{"formula": "Y2BiO2", "sg": "I4/mmm, no. 139", "xc": "WC", "density of states within about 0.4 eV of the Fermi energy [states/eV per atom]": 0.125}
{"formula": "BaPtIn3", "sg": "P4/nmm, no. 129", "xc": "r2SCAN+SOC", "density of states within about 0.4 eV of the Fermi energy [states/eV per atom]": 0.468}
{"formula": "LaAu2GaSi", "sg": "P4/nmm, no. 129", "case": "neutral gallium on the lanthanum site (Ga_La), 40 atoms per supercell, pure elements as reference", "xc": "r2SCAN", "defect formation enthalpy ΔH_f [eV]": 4.62}
{"formula": "Sc2Pd3PtZn3", "sg": "Cm", "xc": "WC", "remark": "doubtful: it includes the strain energy of another functional's geometry", "ΔH_mix relative to Sc2Pt4Zn3 (C2/m) and Sc2Pd4Zn3 (C2/m) [meV atom⁻¹]": -8.540}
{"formula": "V4AuC2S", "sg": "P-6m2", "case": "(11-20) surface, 4.5 Å film", "xc": "HSE06", "density of states within about 0.2 eV of the Fermi energy [states/eV per atom]": 0.361}
{"formula": "DyNiIn2", "sg": "Cmcm, no. 63", "xc": "PBEsol", "lattice constant a [Å]": 4.286, "unit-cell edge length b [Å]": 10.20, "c-axis length [Å]": 7.414, "calculated density [g cm⁻³]": 9.235, "mean distance to the closest neighbouring atom [Å]": 2.706, "shortest interatomic contact [Å]": 2.644}
{"formula": "Ni2ZnAl2", "sg": "P-3m1, no. 164", "case": "neutral nickel-site vacancy (V_Ni), 30 atoms per supercell", "xc": "HSE06", "density of states within about 0.4 eV of the Fermi energy [states/eV per atom]": 0.323}
{"formula": "C2N2H5Cl", "sg": "Cmc21, no. 36", "case": "two-dimensional crystal, 2 monolayers", "xc": "HSE06+D3", "theoretical electronic band gap [eV]": 5.71}
{"formula": "Ag3BiSe4", "sg": "Pmn21, no. 31", "case": "neutral silver-site vacancy (V_Ag) (site 1 of 2), 32 atoms per supercell", "xc": "HSE12s", "remark": "doubtful: the cells may differ in a second way, such as a distortion that only some of them made, so their differences needn't come from the stated change", "density of states within about 0.4 eV of the Fermi energy [states/eV per atom]": 0.433}
{"formula": "Fr2MoAgBr6", "sg": "Fm-3m", "case": "Cs substituting for Fr, 1 in 8", "xc": "r2SCAN", "energy of substitution [eV]": -0.12}
{"formula": "Sc5Rh4Sn", "sg": "P4/mmm, no. 123", "case": "(110) surface plane, 6.7 Å thick", "xc": "r2SCAN", "E_vac − E_F [eV]": 4.01}
{"formula": "RuIn2", "sg": "P4/mmm", "case": "neutral Ru vacancy, 24-atom cell, In-rich", "xc": "MACE-MPA-0 (machine-learned potential)", "defect formation enthalpy ΔH_f [eV]": 0.14}